First-principles data

ωB97M-V//ωB97X-D3(BJ) predicts that the exchange reaction BBr$_{2}$CH$_{2}$CH$_{3}$(g) + Zn(C$_{2}$H$_{5}$)$_{2}$(g) → BBr(CH$_{2}$CH$_{3}$)$_{2}$(g) + Zn(C$_{2}$H$_{5}$)Br(g) (remark: not checked against measurements) has an activation enthalpy at 298 K relative to the separated reactants on the singlet surface of -1.6 kJ/mol.

ωB97M-V//ωB97X-D3(BJ) gives the gas-phase reaction Hf(MeCp)2(CH3)2 + cyclo[NHSiH2NHSiH2] → Hf(NHSiH2NHSiH2CH3)(MeCp)2(CH3) (second reactant: a molecular model of a silazane ring of two Si; surface modeled: silicon nitride) (remark: not checked against measurements; a structure keeps a stray imaginary mode) an activation enthalpy at 298 K relative to the separated reactants on the singlet surface of 45.9 kJ/mol.

ωB97M-V//ωB97X-D3(BJ) predicts that the reaction Zr(N(CH$_{3}$)$_{2}$)4(g) + Si$_{2}$H$_{6}$(g) → Zr(N(CH$_{3}$)$_{2}$)3(SiH$_{3}$)(g) + SiH$_{3}$N(CH$_{3}$)$_{2}$(g) (remark: not checked against measurements) has an activation enthalpy at 298 K relative to the separated reactants on the singlet surface of 38.6 kJ/mol.

r2SCAN-D4//ωB97X-D3(BJ) predicts that the exchange reaction SiF$_{4}$(g) + SiCl$_{4}$(g) → SiClF$_{3}$(g) + SiCl$_{3}$F(g) (remark: not checked against measurements) has an activation enthalpy at 298 K relative to the separated reactants on the singlet surface of 165.7 kJ/mol.

ωB97M-V//ωB97X-D3(BJ) predicts that the abstraction IrCl(CO)$_{3}$(g) + CH$_{3}$(g) → Ir(CO)$_{3}$(g) + CH$_{3}$Cl(g) (remark: this method missed its lab check on activation energies; strong spin-orbit coupling is left out) has a doublet TS enthalpy relative to isolated reactants (T = 298 K) of 81.7 kJ/mol.

CCSD(T)//ωB97X-D3(BJ) predicts that the protonolysis reaction SnCl$_{4}$ + HN(CH$_{3}$)$_{2}$ → Sn(N(CH$_{3}$)$_{2}$)Cl$_{3}$ + HCl in the gas phase (remark: the same calculation in ωB97M-V missed its lab check on activation energies; the saddle lies below the separated products; its basis overbinds saddles with such heavy atoms, so the barrier is probably too low) has an activation enthalpy at 298 K relative to the separated reactants on the singlet surface of 27.5 kJ/mol.

PBE0-D3(BJ)//ωB97X-D3(BJ) predicts that the gas-phase abstraction Ga(CH3)3 + O → Ga(CH2)(CH3)2 + OH (remark: the same calculation in ωB97M-V missed its lab check on activation energies; the saddle lies below the separated products) has an activation enthalpy ΔH‡ at 298 K for the triplet pathway from isolated reactants of -68.1 kJ/mol.

PBE0-D3(BJ)//ωB97X-D3(BJ) predicts that the gas-phase protolysis Ni(Me-amd)2 + N2H4 → Ni(Me-amd)(NH2NH) + HMe-amd (HMe-amd: N,N'-dimethylacetamidine, Me-amd: N,N'-dimethylacetamidinate) (remark: the same calculation in ωB97M-V missed its lab check on activation energies; the saddle lies below the separated products) has an activation enthalpy at 298 K relative to the separated reactants on the singlet surface of -40.2 kJ/mol.

PW6B95-D3(BJ)//ωB97X-D3(BJ) predicts that the gas-phase formation of Ta(OH)$_{3}$F$_{2}$ and HF from Ta(OH)$_{2}$F$_{3}$ and H$_{2}$O by protonolysis (remark: the same calculation in ωB97M-V missed its lab check on activation energies; the saddle lies below the separated products) has an activation enthalpy at 298 K relative to the separated reactants on the singlet surface of 14.1 kJ/mol.

ωB97M-V//ωB97X-D3(BJ) predicts that the gas-phase protolysis Ti(N(CH3)2)2Cl2 + HCOOH → Ti(N(CH3)2)2(HCOO)Cl + HCl (remark: this method missed its lab check on activation energies; the saddle lies below the separated products; a lower saddle may exist) has an activation enthalpy at 298 K relative to the separated reactants on the singlet surface of 2.6 kJ/mol.

r2SCAN-D4//ωB97X-D3(BJ) gives the gas-phase abstraction SiF4 + SiCl3 → SiF3 + SiCl3F (remark: the same calculation in ωB97M-V missed its lab check on activation energies) a doublet TS enthalpy relative to isolated reactants (T = 298 K) of 114.1 kJ/mol.

PW6B95-D3(BJ)//ωB97X-D3(BJ) gives the abstraction IrH(CO)$_{4}$(g) + NH$_{2}$(g) → Ir(CO)$_{4}$(g) + NH$_{3}$(g) (remark: the same calculation in ωB97M-V missed its lab check on activation energies; strong spin-orbit coupling is left out) a doublet TS enthalpy relative to isolated reactants (T = 298 K) of -3.6 kJ/mol.

CCSD(T)//ωB97X-D3(BJ) predicts that the gas-phase ligand exchange TaH3Br2 + SiH4 → TaH4Br + SiH3Br (remark: not checked against measurements; the saddle lies below the separated products; its basis overbinds saddles with such heavy atoms, so the barrier is probably too low) has an activation enthalpy at 298 K relative to the separated reactants on the singlet surface of 67.2 kJ/mol.

ωB97M-V//ωB97X-D3(BJ) predicts that the gas-phase protolysis WCl3F2 + HF → WCl2F3 + HCl (remark: this method missed its lab check on activation energies; the saddle lies below the separated products; strong spin-orbit coupling is left out) has a doublet TS enthalpy relative to isolated reactants (T = 298 K) of -26.7 kJ/mol.

r2SCAN-D4//ωB97X-D3(BJ) gives the gas-phase abstraction Ir(ethylcyclopentadienyl)(CO)2 + CH$_{3}$ → Ir(cyclo[C(CH$_{2}$CH$_{2}$)CHCHCHCH])(CO)$_{2}$ + CH$_{4}$ (remark: the same calculation in ωB97M-V missed its lab check on activation energies) a doublet TS enthalpy relative to isolated reactants (T = 298 K) of 39.3 kJ/mol.

PBE0-D3(BJ)//ωB97X-D3(BJ) gives the gas-phase formation of TiClF$_{3}$ and HCl from TiCl$_{2}$F$_{2}$ and HF by protonolysis (remark: the same calculation in ωB97M-V missed its lab check on activation energies) an activation enthalpy at 298 K relative to the separated reactants on the singlet surface of 20.2 kJ/mol.